Computed values

HSEsol gives ordered Hg₀.₂₅Cd₀.₇₅O in Pm3̄m, cubic a formation enthalpy of -0.84 eV/atom. PBE0 gives CoGa15Si16O48 in P31m a V/N of 11.4 Å³/atom. DFT (r2SCAN) predicts that Hf₂Pd in I4/mmm, tetragonal has a formation enthalpy of -0.52 eV/atom. DFT (r2SCAN) gives TiGe₅₃ in F4̄3m, cubic a formation enthalpy of 0.03 eV/atom. PET-OMAD, anharmonic (SCPH), static frequency at 300 K, on a structure that the potential relaxed and DFT didn't predicts that Hf₂(CN₂)N₂ in P3̄m1, trigonal (temperature: 300) has a static frequency of the lowest Γ-point optical phonon at 300 K from SCPH with a machine-learned potential of 113 cm^-1. r2SCAN+rVV10 gives RbCu3TiSe4 in P-43m a formation enthalpy of -0.67 eV/atom. DFT (r2SCAN) gives V₆Ni₁₆Si₇ G-phase a V/N of 11.5 Å³/atom. DFT (LDA) predicts that interstitial H in V3B2 in P4/mbm has a binding energy of a single interstitial H atom of 0.30 eV, a ΔV on adding one H atom of 1.9 Å3 and a M_tot(host cell + one H atom) − M_tot(host cell) of 0.00 μB. r2SCAN+rVV10 predicts that DyBiSe3 in Pnma has a V/N of 26.1 Å³/atom. r2SCANh predicts that In₁₇GaAl₁₈P₃₆ in Pm, monoclinic has a ρ of 3.68 g/cm³ and a formation energy with respect to competing phases of 15 meV/atom. DFT (r2SCAN) gives the (101) surface of Pt3Si in Pnma a surface energy of 1.64 J m-2. the study of doping limits (r2SCAN+rVV10, against HSE06's band edges) gives Cu2GaBSe4 in I-4 an n-type doping limit (E_CBM − EF) of 1.47 eV, a p-type Fermi-level pinning energy above the valence-band maximum of -0.46 eV and a minimum of the electron and hole doping limits of -0.46 eV. DFT (r2SCAN) predicts that Ca6Ag2Al in Immm has a formation enthalpy of -0.20 eV/atom. the study of a defect (r2SCAN+rVV10, against HSE06's band edges) gives Ni in an interstitial position in SbAs₃Te₆ in P2₁/m, monoclinic a ΔHf of the defect at EF = E_VBM + Eg/2 in its most favorable growth limit of 0.96 eV and a formation energy of the interstitial with the Fermi level at midgap, referenced to the pure element of 0.10 eV. r2SCAN+rVV10 predicts that Ca₁₆Bi₃₁AsO₆₄ in Cm, monoclinic (remark: with spin-orbit coupling) has a formation energy with respect to competing phases of 47 meV/atom. r2SCAN+D4 gives ordered Ga₀.₇₅Al₀.₂₅Se in P6₃mc, hexagonal a bulk modulus K of 30 GPa.